Computed values

According to PBE+D3(BJ), a sheet of ZrSSe (P-3m1) (2 layers) has a mean nearest-neighbor separation of 2.613 angstrom, a distance between the outermost atomic planes of 9.315 angstrom and an average layer-to-layer distance of 5.971 angstrom.

According to PBEsol, the (010) face of Ti-W-Al compound TiWAl₄ (Amm2, No. 38) (thickness t = 5.7 Å) has a mean nearest-neighbor separation of 2.680 angstrom, a film thickness (nucleus to nucleus) of 4.121 angstrom and a shortest nearest-neighbor distance of 2.565 angstrom.

According to PBEsol, the (101) face of LaRu₂P₂ (lanthanum ruthenium phosphide) (I4/mmm, No. 139) (thickness t = 11.3 Å) has a mean nearest-neighbor separation of 2.449 angstrom, a film thickness (nucleus to nucleus) of 10.20 angstrom and a shortest nearest-neighbor distance of 2.230 angstrom.

At the PBE+D3(BJ) level, a 2D sheet of SnSSe (P6₃mc, No. 186) (1 monolayer) shows a mean nearest-neighbor separation of 2.638 angstrom, a distance between the outermost atomic planes of 3.082 angstrom and a lattice parameter a of 3.739 angstrom.

At the PBEsol level, a (100)-oriented B11 AgZr surface (thickness t = 6.9 Å) shows a mean nearest-neighbor separation of 2.847 angstrom, a film thickness (nucleus to nucleus) of 5.186 angstrom and a shortest nearest-neighbor distance of 2.836 angstrom.

According to PBE, the (110) face of Ag-Pb compound AgPb (Pm3̄m, No. 221) (thickness t = 15.5 Å) has a mean nearest-neighbor separation of 3.078 angstrom, a film thickness (nucleus to nucleus) of 13.40 angstrom and a shortest nearest-neighbor distance of 3.055 angstrom.

At the PBEsol level, the (001) face of W-Mo compound WMo₂ (Fmmm, No. 69) (thickness t = 6.7 Å) shows a mean nearest-neighbor separation of 2.655 angstrom, a film thickness (nucleus to nucleus) of 4.286 angstrom and a shortest nearest-neighbor distance of 2.655 angstrom.

According to PBEsol, a (001)-oriented C54 TiSi₂ surface (thickness t = 10.6 Å) has a mean nearest-neighbor separation of 2.518 angstrom, a film thickness (nucleus to nucleus) of 8.544 angstrom and a shortest nearest-neighbor distance of 2.497 angstrom.

At the PBEsol level, a (112̄0)-oriented ordered Hf₀.₇₅Zr₀.₂₅N surface (R3̄m, No. 166) (thickness t = 8.0 Å) shows a mean nearest-neighbor separation of 2.159 angstrom, a film thickness (nucleus to nucleus) of 6.324 angstrom and a shortest nearest-neighbor distance of 2.112 angstrom.

At the PBE+D3(BJ) level, a 2D sheet of Zr₂Hf₂S₅Se₃ (Cm, No. 8) (1 monolayer) shows a mean nearest-neighbor separation of 2.576 angstrom, a distance between the outermost atomic planes of 3.309 angstrom, a lattice parameter a of 3.676 angstrom and a b-axis length of 12.69 angstrom.

At the PBEsol level, the (11-20) surface of wurtzite AlP (P63mc) (11.6 Å film) shows a mean nearest-neighbor separation of 2.337 angstrom, a film thickness (nucleus to nucleus) of 10.00 angstrom and a shortest nearest-neighbor distance of 2.300 angstrom.

According to PBEsol, the (112̄0) face of PdGa₂Al₂Ge (palladium gallium aluminum germanide) (R3m, No. 160) (thickness t = 4.3 Å) has a mean nearest-neighbor separation of 2.531 angstrom, a film thickness (nucleus to nucleus) of 3.434 angstrom and a shortest nearest-neighbor distance of 2.426 angstrom.

According to PBE, a (001)-oriented B1 HfN surface (thickness t = 13.6 Å) has a mean nearest-neighbor separation of 2.214 angstrom, a film thickness (nucleus to nucleus) of 11.47 angstrom and a shortest nearest-neighbor distance of 2.122 angstrom.

According to PBEsol, a (001)-oriented Cd₂P₃I surface (C2/c, No. 15) (thickness t = 11.1 Å) has a mean nearest-neighbor separation of 2.463 angstrom, a film thickness (nucleus to nucleus) of 10.16 angstrom and a shortest nearest-neighbor distance of 2.160 angstrom.

According to PBE, the (110) face of Fe-Co-Ni compound Fe₂CoNi (P4/mmm, No. 123) (thickness t = 8.2 Å) has a mean nearest-neighbor separation of 2.406 angstrom, a film thickness (nucleus to nucleus) of 6.371 angstrom and a shortest nearest-neighbor distance of 2.381 angstrom.

According to rev-vdW-DF2, a 2D sheet of CrVO₂Cl₂ (Pmm2, No. 25) (number of layers: 2) has a mean nearest-neighbor separation of 2.089 angstrom, a distance between the outermost atomic planes of 12.90 angstrom and an average layer-to-layer distance of 7.780 angstrom.